Q: What does r2SCAN give for Ti2Mn4Al3 (I4/mmm)?
A: The formation energy is -0.26 eV/atom.

Task: estimate the r2SCAN result for the (105) surface of NbNi4 (Imma) (no spin).
Answer: surface energy 2.31 J/m2

Task: estimate the r2SCAN result for an Y2Ti3O9(0 1 0) slab (Pnma).
Answer: ionization potential 5.77 eV

Q: What does r2SCAN give for the (110) surface of BiGa15N16 (Im-3m)?
A: The ionization potential is 4.44 eV.

Q: What does r2SCAN give for LaGd7Mo12O48 (Cm) (remark: the magnetic order is undecided)?
A: The magnetic moment is 0.10 μB/atom.

Q: What does r2SCAN give for a Ba3ZnO4(0001) slab (R-3c)?
A: The ionization potential is 3.24 eV.

Task: estimate the r2SCAN result for SrCo2Ge2 (I4/mmm).
Answer: shear modulus 53 GPa and Young's modulus 126 GPa

Task: estimate the PBEsol result for LuFe6Sn6 (P6/mmm).
Answer: largest atomic moment 2.15 μB, magnetisation 0.00 T, size of the spin polarisation at Fermi level 0.00 % and lead of parallel spins over the best other order -26 meV per magnetic atom

Q: What does HSE06 give for alpha-quartz-type GaAsO4?
A: The complexity factor of the electrons in HSE06 is 1, the electron mass in HSE06, in the lightest direction is 0.41 mₑ, the electron mass in HSE06, in the heaviest direction is 0.45 mₑ, the least vertical distance from the electrons' band to the next, near its edge, in HSE06 is 1.36 eV, the assured complexity factor of the electrons in HSE06 is 1 and the assured density-of-states mass of the electrons in HSE06 is 0.43 mₑ.

Task: estimate the r2SCAN result for a Li interstitial (Li_i) in In2AlN3 (Cmc2_1) (remark: may include the filling of a band).
Answer: binding energy of one added Li atom -0.75 eV and voltage for one added Li atom -0.75 V

Q: What does G0W0 with spin-orbit coupling give for Cd3Al2Ge3O12 garnet?
A: The calculated band gap is 4.94 eV.

Task: estimate the r2SCAN result for a TiPtSi(1 0 0) slab (Pnma).
Answer: surface energy 2.42 J/m2

Q: What does r2SCAN give for FeIr5 (Cmmm)?
A: The bulk modulus is 327 GPa.

Task: estimate the r²SCAN+rVV10 result for a UTiNb2O10(0 0 1) slab (Fddd).
Answer: semilocal electron affinity 6.90 eV and semilocal ionisation energy 9.27 eV

Task: estimate the r²SCAN+DMFT at 600 K with a fixed double counting result for CaCoAsH (P4/nmm) (double counting: fixed, kelvin: 600).
Answer: magnetic ions' share of the states at the poorer edge of the gap by DMFT, taken as 0 if there is no gap or a wide band sets it 0.00 %

Task: estimate the HSE06 result for Ca2Cl3F (C2/m).
Answer: calculated least direct gap 6.48 eV